2H-MoSe2 (P63/mmc) doped on the Se site to Cl/(Cl + Se) = 6.25% (2.0×10²¹ cm⁻³), bulk layered crystal, periodic array of neutral dopants, at the undoped r2SCAN+rVV10 lattice, site symmetry 3m by r2SCAN+rVV10 (remark: not checked against measurements) -> mean nearest-neighbor distance of Cl 2.529 Å, displacement of Cl from the lattice site 0.03 Å, mean nearest-neighbor distance of the replaced atom in the undoped host 2.530 Å
Si [Fd-3m], under a constant hydrostatic tension of 2 GPa, in shear on (111) along [11-2], other stresses relaxed, stress and strain counted from the hydrostatic state by r2SCAN meta-GGA -> lowest phonon frequency (over a small supercell's wavevectors without the translations, negative if imaginary, at 28% shear strain) 3.60 THz
reaction Si(OH)2⁺(g) → Si(OH)(g) + OH⁺(g) by ωB97M-V//ωB97X-D3(BJ) (remark: not checked against measurements) -> dissociation energy at 0 K 9.27 eV
interstitial oxygen in amorphous indium gallium zinc oxide (In:Ga:Zn = 1:1:4), at a site where it rests at charge 0 as a peroxide ion, with O bonded to Zn at 2.03 Å, Zn at 2.10 Å, Zn at 2.11 Å, and O bonded to Zn at 1.96 Å, In at 2.26 Å, Fermi level at the conduction band minimum, against ½O2 by r2SCAN meta-GGA (remark: a learned potential made the glass; not checked against measurements, and a related check on crystals missed; a single hole may be bound too weakly; one site in one model) -> formation energy (charge -1) 0.09 eV
Ga2O3 in the amorphous state, O atom (bonded to 3 Ga; 3.88 Å from the defect) at an O vacancy holding two H (charge +2; as one H on metal and a hydroxyl; the missing O was bonded to 3 Ga; nearest metals Ga at 1.8 Å, Ga at 1.9 Å, Ga at 2.4 Å, Ga at 3.1 Å and Ga at 3.5 Å) by LAK on r2SCAN geometries (remark: such values missed their lab check; a learned potential made the glass) -> quadrupole coupling C_Q of ¹⁷O 5.98 MHz
PCl3 on am-HfO2 with a surface OH concentration of 6.7×10¹⁴ cm⁻², undissociated, 0.84 molecules/nm² by r2SCAN+rVV10 (remark: not checked against measurements; one small patch, and a learned potential made the glass) -> adsorption energy (negative if bound) -0.80 eV
reaction Rh(C2H4)2Cp(g) + 10 O2(g) → Rh(s) + 9 CO2(g) + 9/2 H2(g) + 2 H2O(g) by ωB97M-V with measured sublimation enthalpies (remark: this method missed its lab check) -> reaction enthalpy at 298 K -43.34 eV
the reaction C2* → 2 C* on Co/Si-terminated CoSi(100) precovered with 15.4 Si per nm², 1.17 nm² cell by harmonic transition-state theory on rev-vdW-DF2 (remark: this method missed its lab check on clean surfaces' barriers; the surface itself rearranges; the layer rearranges into a higher form than its reference, and a lower one may exist) -> log10 of the forward rate constant in s⁻¹ (200 °C) 0.9, log10 of the forward rate constant in s⁻¹ (300 °C) 3.0, log10 of the forward rate constant in s⁻¹ (400 °C) 4.5, log10 of the backward rate constant in s⁻¹ (300 °C, per site at unit coverages) -3.6
gas-phase reaction Ru(C6H6)(chd) → Ru(C6H6) + chd, chd: 1,3-cyclohexadiene by CCSD(T)//PBE0-D3(BJ) (remark: not checked against measurements) -> bond dissociation enthalpy at 298 K 373.7 kJ/mol
amorphous SiO2 with 4.1 OH per nm², reaction O-H* + HfCpCl3 → O-HfCl3* + CpH (HfCpCl3 = trichloro(cyclopentadienyl)hafnium) at a full inhibitor layer of acetic acid (bound by AcOH + OH* → C2H3O2* + H2O; 3.4 per nm²), less one molecule per cell,, 1.45 nm² cell, gas at 10 Pa by transition-state theory on rev-vdW-DF2//r2SCAN+rVV10 (remark: not checked against measurements; one patch of a glass that a learned potential made; the slab has a lower form; with estimated vibrations) -> log10 of the net rate per site in s⁻¹, ignoring competing reactions (150 °C) -9.7, log10 of the net rate per site in s⁻¹, ignoring competing reactions (250 °C) -8.3, log10 of the net rate per site in s⁻¹, ignoring competing reactions (350 °C) -7.4
wurtzite-phase Al0.67Sc0.33N(0001) layer between two platinum (111) contacts held at the same potential, single-domain ordered alloy film of 16 cation planes, less abundant cation in zigzag chains, atomically sharp contacts to fcc platinum strained to the film, first plane at the interface P points away from by r2SCAN+rVV10 (remark: not checked against measurements) -> mean cation Bader charge in cation plane 7 2.23 e, mean cation Bader charge in cation plane 8 2.23 e, mean cation Bader charge in cation plane 9 2.23 e, mean cation Bader charge in cation plane 10 2.23 e, mean cation Bader charge in cation plane 11 2.23 e, mean cation Bader charge in cation plane 12 2.23 e
isolated He⁰–Mn⁰ atom pair, lowest state identified, atoms colliding head-on, vs. initial relative kinetic energy by scalar-relativistic PBE0 (remark: not checked against measurements) -> distance of closest approach (at 1 eV) 1.831 Å, distance of closest approach (at 3 eV) 1.389 Å, distance of closest approach (at 10 eV) 1.052 Å, distance of closest approach (at 30 eV) 0.793 Å, distance of closest approach (at 100 eV) 0.540 Å, distance of closest approach (at 300 eV) 0.3652 Å
low-density amorphous structure of InGaZnO4 at 5.24 grams per cubic centimetre, O atom (bonded to 1 In, 1 Ga and 1 Zn; to 1 In, 1 Ga and 2 Zn without the defect; 2.22 Å from the defect) at an O vacancy holding one H (charge +1; as H on metal; the missing O was bonded to 2 In and 1 Ga; nearest metals In at 2.0 Å, Ga at 2.0 Å, In at 2.1 Å, Ga at 3.0 Å and In at 3.5 Å) by r2SCAN meta-GGA (remark: not checked against measurements; a learned potential made the glass; without the cell's charged background, about 0.2 eV higher per unit of positive charge; with the core hole its sign may differ) -> initial-state O 1s binding-energy shift (relative to its element's mean in the defect-free film) -0.18 eV, initial-state O 1s binding-energy shift (relative to the same atom without the defect) -0.18 eV
Si0.5Ge0.5(100)-(2×1):H with one H per dimer atom, O atom (in C5H11O2; bonded to H and C) of reacted tBuCOOH (turned into C5H11O2 (with H from the slab, on Si)), adsorbed at an areal density of 0.82/nm² by r2SCAN ΔSCF on r2SCAN+rVV10 geometries (remark: not checked against measurements; one random arrangement of the alloy; other products may be lower) -> core-level O 1s binding-energy shift (relative to O bonded to H and C in gaseous tBuCOOH) -2.38 eV, initial-state part of the O 1s shift (relative to O bonded to H and C in gaseous tBuCOOH) -0.51 eV, final-state (screening) part of the O 1s shift (relative to O bonded to H and C in gaseous tBuCOOH) -1.87 eV
substitutional F on the O site in amorphous In-Zn-O (In:Zn = 5:1), Fermi level at the conduction-band minimum, relative to ½F2 and ½O2 by r2SCAN meta-GGA (remark: a learned potential made the glass; not checked against measurements; some sites trap no further electrons; some of its traps are shallow in r2SCAN, and may ionise in a larger cell) -> standard deviation over sites of the formation energy (charge -1) 0.71 eV
niobium metal [No. 229], hop of a single V impurity into an adjacent Nb vacancy, migration path of 2.86 Å, initial-to-final site vector (0.5, 0.5, 0.5) in crystal coordinates by r2SCAN + a wind-force scattering model (remark: this method missed its lab check; not relaxed in its magnetic state; its sign is often wrong in transition metals) -> electron-wind coefficient K, the wind's effective charge times the resistivity (negative if pushed along the electron flow) (current along the jump) 85 μΩ cm
Si-substituted wurtzite Al0.67Sc0.33N (cation-site fraction 18.8%) with compensating cation vacancies (cation-site fraction 6.25%), unstressed, disorder represented by a single Al20Sc16Si9N48 quasirandom cell by r2SCAN meta-GGA -> longitudinal sound speed along c at open circuit 8.53 km/s
MgNiGe [No. 62] by DFT (PBEsol) (remark: not checked against measurements) -> squared Drude plasma energy (along a) 12.8 eV², squared Drude plasma energy (along b) 30.4 eV², squared Drude plasma energy (along c) 19.6 eV²
reactant complex of the gas-phase reaction HN(CH3)2 + Si(O)(OSiH3)2 → Si(OH)(OSiH3)2(N(CH3)2), singlet; second reactant: a molecular model of a silanone, which is an Si=O; surface modeled: silica by ωB97X-D3(BJ) -> H-N distance (bond that the reaction breaks) 1.02 Å, H-N Mayer bond order (bond that the reaction breaks) 0.93, H-O distance (bond that the reaction forms) 2.91 Å, H-O Mayer bond order (bond that the reaction forms) 0.00, Si-N distance (bond that the reaction forms) 1.91 Å, Si-N Mayer bond order (bond that the reaction forms) 0.70
RuAl [Pm-3m], in shear on (112) along [11-1], other stresses relaxed by r2SCAN meta-GGA (remark: run without spin, though a magnetic state lies lower at the highest stress) -> volume change (at 1.4% shear strain) 0.0 %, volume change (at 3.5% shear strain) 0.1 %, volume change (at 7% shear strain) 0.2 %, volume change (at 10.5% shear strain) 0.5 %, volume change (at 14% shear strain) 1.0 %, volume change (at 17.5% shear strain) 1.6 %
gaseous IrOCl⁻, doublet, anion of: chlorooxoiridium by ωB97X-D3(BJ) (remark: a ground state's spin is unsure) -> harmonic wavenumber (mode 1 of 3 in ascending order) 100 cm-1, harmonic wavenumber (mode 2 of 3 in ascending order) 344 cm-1, harmonic wavenumber (mode 3 of 3 in ascending order) 972 cm-1
hydrogenated amorphous silicon-carbon alloy (a-SiC:H) with 42 at.% H (model composition Si40C44H60), one NH3 molecule, lowest-energy interstitial site of one cell, centre 2.28 Å from the nearest pristine host atom, shortest nonbonded contact H···H 1.97 Å, static configuration by r2SCAN+rVV10 (remark: the glass is a bond-switching model) -> harmonic wavenumber of the guest with the glass held still (highest mode) 3560 cm-1, harmonic wavenumber of the guest with the glass held still (2nd highest mode) 3510 cm-1, harmonic wavenumber of the guest with the glass held still (3rd highest mode) 3400 cm-1, harmonic wavenumber of the guest with the glass held still (4th highest mode) 1630 cm-1, harmonic wavenumber of the guest with the glass held still (5th highest mode) 1630 cm-1, harmonic wavenumber of the guest with the glass held still (6th highest mode) 1120 cm-1
isolated Fe⁰–Re⁰ atom pair, lowest state identified, atoms colliding head-on, vs. initial relative kinetic energy by scalar-relativistic r2SCAN (remark: not checked against measurements; lacks spin-orbit coupling, which matters here) -> distance of closest approach (at 1 eV) 1.663 Å, distance of closest approach (at 3 eV) 1.567 Å, distance of closest approach (at 10 eV) 1.425 Å, distance of closest approach (at 30 eV) 1.257 Å, distance of closest approach (at 100 eV) 1.046 Å
loss of the (CH3)3CN ligand from Mo((CH3)3CN)* to give Mo* + (CH3)3CN* on the Si termination of Mo3Si(110) by rev-vdW-DF2 (remark: this method missed its lab check) -> activation barrier from the adsorbed reactant 1.10 eV
gaseous RuI3, name: ruthenium triiodide by ωB97X-D3(BJ) -> shortest Ru-I distance (center to ligand) 2.457 Å, longest Ru-I distance (center to ligand) 2.497 Å, smallest I-Ru-I angle 105 degrees, largest I-Ru-I angle 150 degrees
gaseous Ta(O)H(OiPr)2⁻, doublet, anion of: hydridodiisopropoxooxotantalum by ωB97X-D3(BJ) (remark: the ion is at best metastable) -> largest O-Ta-O angle 121 degrees
the gas-phase reaction Si(CH3)3(N(CH3)2) + cyclo[OSiH2OSiH2] → Si(CH3)3(OSiH2OSiH2N(CH3)2), second reactant: a molecular model of a siloxane ring of two Si; surface modeled: silica by PBE0-D3(BJ)//ωB97X-D3(BJ) (remark: not checked against measurements) -> reaction enthalpy at 298 K -162.6 kJ/mol
CH2-bridged OSG (SiCOH) with CH2 at 25% of the bridging sites (modeled as Si32C16O48H32), reaction Si-O + H2 → Si-H + H-O of one molecule with one Si-O bond, product structure, for one Si–O bond (1.63 Å, Si–O–Si angle 138°) chosen for a low-lying TS, with 3 O and 1 C around the attacked Si and 2 Si around the leaving O by r2SCAN+rVV10 (remark: the glass is a bond-switching model) -> Bader charge of the attacked Si 3.02 e, Bader charge of the leaving O -1.45 e, Bader charge of the molecule's attacking H -0.67 e, Bader charge of the transferred H 0.61 e
surface reaction Al(CH3)2F_ads → Al(CH3)F_ads + CH3_ads over Mo(111) by RPBE//rev-vdW-DF2 (remark: this method puts whole depositions too far uphill) -> reaction energy (each species adsorbed separately) 0.18 eV
hydroxylated anatase TiO2(001) (4.7 terminal OH nm⁻²), reaction (O)2TiCl2* + H2O → (O)2TiCl(OH)* + HCl (co-reactant's ligand exchange; following O-H* + TiCl4 → O-TiCl3* + HCl and then O-H* + O-TiCl3* → (O)2TiCl2* + HCl; the grafted Ti is bonded to two O of the surface), 1.28 nm² surface cell by r2SCAN+rVV10 -> H-Cl distance at the transition state (a bond that the reaction forms) 1.71 Å, Ti-O distance at the transition state (a bond that the reaction forms) 1.93 Å, O-H distance at the transition state (a bond that the reaction breaks) 1.09 Å, Ti-Cl distance at the transition state (a bond that the reaction breaks) 3.55 Å, lower bound on the transition state's imaginary frequency 55 cm-1
HfPtSi [Pnma], r2SCAN structure, axes b < a < c by r2SCAN meta-GGA (remark: its Fermi surface is small, so slight doping could change this greatly) -> product ρλ of resistivity and mean free path (constant mean free path, along a) 195 ×10⁻¹⁶ Ω m², product ρλ of resistivity and mean free path (constant mean free path, along b) 111 ×10⁻¹⁶ Ω m², product ρλ of resistivity and mean free path (constant mean free path, along c) 199 ×10⁻¹⁶ Ω m², product ρλ of resistivity and mean free path (constant mean free path, from the conductivity's mean over directions) 156 ×10⁻¹⁶ Ω m²
GeO2/Ge(001) stack, interface #2 by r2SCAN meta-GGA (remark: one small model of the interface; the same calculation in HSE06 missed its lab check) -> valence band offset (VBM of Ge less that of amorphous GeO2) 2.48 eV, conduction band offset (CBM of amorphous GeO2 less that of Ge) 1.20 eV